Ge-substituted wurtzite GaN (cation-site fraction 12.5%) with compensating cation vacancies (cation-site fraction 4.17%), fully relaxed Ga$_{40}$Ge$_6$N$_{48}$ supercell, one special quasi-random structure by r2SCAN+rVV10 (remark: not checked against measurements) → c-axis longitudinal acoustic velocity with piezoelectric stiffening 7.94 km/s
GaN (wurtzite), Ca content 4.17% and Ti content 4.17% of cation sites, fully relaxed Ga$_{44}$Ca$_2$Ti$_2$N$_{48}$ supercell, one special quasi-random structure by hybrid DFT (HSE06) (remark: not checked against measurements) → c-axis longitudinal acoustic velocity with piezoelectric stiffening 7.88 km/s
GaN (wurtzite), Zn content 8.33% and Sn content 8.33% of cation sites, fully relaxed Ga$_{40}$Zn$_4$Sn$_4$N$_{48}$ supercell, one special quasi-random structure by DFT (LDA) (remark: not checked against measurements) → c-axis longitudinal acoustic velocity with piezoelectric stiffening 7.73 km/s
AlN (wurtzite), In content 16.7% and Y content 16.7% of cation sites, fully relaxed Al$_{32}$In$_8$Y$_8$N$_{48}$ supercell, one special quasi-random structure by r2SCAN+rVV10 → c-axis longitudinal acoustic velocity with piezoelectric stiffening 8.20 km/s
AlN (wurtzite), Mg content 12.5% and Mo content 4.17% of cation sites, fully relaxed Al$_{40}$Mg$_6$Mo$_2$N$_{48}$ supercell, one special quasi-random structure by DFT (LDA) → c-axis longitudinal acoustic velocity with piezoelectric stiffening 9.64 km/s
AlN (wurtzite), Mg content 25% and W content 8.33% of cation sites, fully relaxed Al$_{32}$Mg$_{12}$W$_4$N$_{48}$ supercell, one special quasi-random structure by hybrid DFT (HSE06) → c-axis longitudinal acoustic velocity with piezoelectric stiffening 8.36 km/s
Lu-doped wurtzite GaN with Lu on 8.33% of cation sites, (0001) film, -2% biaxial strain, one Ga$_{44}$Lu$_4$N$_{48}$ SQS by DFT-PBEsol (remark: not checked against measurements) → c-axis longitudinal acoustic velocity with piezoelectric stiffening 7.41 km/s
AlN (wurtzite), Zn content 8.33% and Hf content 8.33% of cation sites, (0001) film, -3% biaxial strain, one Al$_{40}$Zn$_4$Hf$_4$N$_{48}$ SQS by DFT-PBEsol (remark: not checked against measurements) → c-axis longitudinal acoustic velocity with piezoelectric stiffening 9.32 km/s
AlN (wurtzite), Mg content 25% and Zr content 25% of cation sites, fully relaxed Al$_{24}$Mg$_{12}$Zr$_{12}$N$_{48}$ supercell, one special quasi-random structure by DFT (r2SCAN) → c-axis longitudinal acoustic velocity with piezoelectric stiffening 7.78 km/s
AlN (wurtzite), In content 8.33% and Y content 8.33% of cation sites, fully relaxed Al$_{40}$In$_4$Y$_4$N$_{48}$ supercell, one special quasi-random structure by DFT (LDA) → c-axis longitudinal acoustic velocity with piezoelectric stiffening 9.28 km/s
wurtzite Al0.75Sc0.25N with La on 16.7% of the cation sites, (0001) film at +3% biaxial strain, one quasi-random Al28Sc12La8N48 cell by DFT (r2SCAN) (remark: not checked against measurements) → c-axis longitudinal acoustic velocity with piezoelectric stiffening 7.34 km/s
(C, O)-codoped wurtzite Al$_{0.67}$Sc$_{0.33}$N (4.17% and 4.17% of anion sites, respectively), fully relaxed Al$_{32}$Sc$_{16}$C$_2$N$_{44}$O$_2$ supercell, one special quasi-random structure by DFT (LDA) → c-axis longitudinal acoustic velocity with piezoelectric stiffening 8.58 km/s
Cd-doped wurtzite ZnO with Cd on 8.33% of cation sites, fully relaxed Zn$_{44}$Cd$_4$O$_{48}$ supercell, one special quasi-random structure by r2SCAN+rVV10 (remark: not checked against measurements) → c-axis longitudinal acoustic velocity with piezoelectric stiffening 6.25 km/s
B-doped wurtzite Al$_{0.67}$Sc$_{0.33}$N with B on 8.33% of cation sites, (0001) film, +2% biaxial strain, one Al$_{28}$Sc$_{16}$B$_4$N$_{48}$ SQS by DFT (LDA) (remark: not checked against measurements) → c-axis longitudinal acoustic velocity with piezoelectric stiffening 7.91 km/s
AlN (wurtzite), Ca content 8.33% and Si content 8.33% of cation sites, fully relaxed Al$_{40}$Ca$_4$Si$_4$N$_{48}$ supercell, one special quasi-random structure by DFT (LDA) → c-axis longitudinal acoustic velocity with piezoelectric stiffening 10.30 km/s
La-doped wurtzite Al$_{0.75}$Sc$_{0.25}$N with La on 8.33% of cation sites, (0001) film, +1% biaxial strain, one Al$_{32}$Sc$_{12}$La$_4$N$_{48}$ SQS by DFT (r2SCAN) (remark: not checked against measurements) → c-axis longitudinal acoustic velocity with piezoelectric stiffening 8.34 km/s
AlN (wurtzite), Sr content 25% and Zr content 25% of cation sites, fully relaxed Al$_{24}$Sr$_{12}$Zr$_{12}$N$_{48}$ supercell, one special quasi-random structure by DFT (LDA) → c-axis longitudinal acoustic velocity with piezoelectric stiffening 6.21 km/s
wurtzite AlN with Y on 16.7% of the cation sites, (0001) film at +2% biaxial strain, one quasi-random Al40Y8N48 cell by DFT-PBEsol (remark: not checked against measurements) → c-axis longitudinal acoustic velocity with piezoelectric stiffening 8.75 km/s
AlN (wurtzite), Zn content 16.7% and Zr content 16.7% of cation sites, (0001) film, 0% biaxial strain, one Al$_{32}$Zn$_8$Zr$_8$N$_{48}$ SQS by DFT-PBEsol (remark: not checked against measurements) → c-axis longitudinal acoustic velocity with piezoelectric stiffening 8.12 km/s
Lu-doped wurtzite Ga$_{0.75}$Sc$_{0.25}$N with Lu on 16.7% of cation sites, fully relaxed Ga$_{28}$Sc$_{12}$Lu$_8$N$_{48}$ supercell, one special quasi-random structure by hybrid DFT (HSE06) (remark: not checked against measurements) → c-axis longitudinal acoustic velocity with piezoelectric stiffening 6.09 km/s
Zr-substituted wurtzite Zn$_{0.67}$Mg$_{0.33}$O (cation-site fraction 4.17%) with compensating cation vacancies (cation-site fraction 4.17%), fully relaxed Zn$_{28}$Mg$_{16}$Zr$_2$O$_{48}$ supercell, one special quasi-random structure by DFT (LDA) (remark: not checked against measurements) → c-axis longitudinal acoustic velocity with piezoelectric stiffening 5.74 km/s
wurtzite AlN with 4.17% Be on the cation sublattice and 4.17% O on the anion sublattice, fully relaxed Al$_{46}$Be$_2$N$_{46}$O$_2$ supercell, one special quasi-random structure by DFT-PBEsol → c-axis longitudinal acoustic velocity with piezoelectric stiffening 10.83 km/s
Gd-doped wurtzite GaN with Gd on 16.7% of cation sites, (0001) film, +3% biaxial strain, one Ga$_{40}$Gd$_8$N$_{48}$ SQS by DFT-PBEsol (remark: not checked against measurements) → c-axis longitudinal acoustic velocity with piezoelectric stiffening 6.40 km/s
wurtzite ZnO with Mg on 33.3% of the cation sites, stress-free, one quasi-random Zn32Mg16O48 cell by DFT-PBEsol (remark: not checked against measurements) → c-axis longitudinal acoustic velocity with piezoelectric stiffening 6.70 km/s